Crystal & Symmetry & Functional & Theoretical band gap [eV] \\
\hline
KLiGeCl6 & F-43m & r2SCANh & 3.1 \\
potassium zirconate (K2ZrO3) & Cmmm & MVS & 2.9 \\